DFT results

La2Pt3P (R-3m)
functional: DFT-r2SCAN
E_f: -1.05 eV atom⁻¹

sodium platinum boride (Na₃Pt₇B₂) (R-3m)
functional: DFT-r2SCAN
E_f: -0.45 eV atom⁻¹

MoTeS (P-3m1)
functional: r2SCAN+D4
E_f: -0.58 eV atom⁻¹

W₃TeO₁₂ (P1)
functional: r2SCAN+U
E_f: -1.90 eV atom⁻¹

rubidium silver hafnium telluride (RbAgHfTe₃) (P2₁/m)
functional: r2SCAN+rVV10
E_f: -0.91 eV atom⁻¹

NaInP₂Se₆ (P-31c)
functional: DFT-r2SCAN
E_f: -0.53 eV atom⁻¹

BaCaSn intermetallic (Pnma)
functional: DFT-r2SCAN
E_f: -0.83 eV atom⁻¹

Cu₂ZnSiSeS₃ (P1)
functional: DFT-r2SCAN
E_f: -0.63 eV atom⁻¹

Li₂Si₂O₅ (Ccc2)
functional: DFT-r2SCAN
E_f: -2.83 eV atom⁻¹
experiment: formation enthalpy -602.5 kcal/mol, or -2.903 eV/atom (298 K, crystalline, from the elements)

CrSi (P213), no spin
functional: DFT-r2SCAN
E_f: -0.12 eV atom⁻¹
experiment: CrSi (P213): formation enthalpy -15 kcal/mol (298 K)

Ta₂CN (P4/mmm)
functional: DFT-r2SCAN
E_f: -0.84 eV atom⁻¹

Mg5Pb2 (Ibam)
functional: DFT-r2SCAN
E_f: -0.08 eV atom⁻¹

Cu₂Sn intermetallic (P6₃/mmc)
functional: vdW-DF3-opt2
E_f: 0.16 eV atom⁻¹

rhodium silicide (Rh₂Si) (Pnma)
functional: r2SCAN+rVV10
E_f: -0.75 eV atom⁻¹

cobalt hafnium nitride (CoHf₆N₄) (Cmcm)
functional: DFT-r2SCAN
E_f: -1.50 eV atom⁻¹

indium aluminum oxide (InAlO₃) (R-3)
functional: DFT-r2SCAN
E_f: -2.52 eV atom⁻¹